Computed values

| compound | space group | case | functional | remark | result |
|---|---|---|---|---|---|
| MgPt2Al | P4/mmm | - | OFR2 | doubtful: it includes the strain energy of another functional's geometry | energy of formation -0.96 eV per atom |
| Zn6STe5 | Pm, no. 6 | S_{Te}⁰ defect (site 1 of 5), 24-atom host supercell | r2SCAN | - | mean outward shift of the defect site's first shell of neighbours -0.201 Å; largest shift of a host atom 0.259 Å |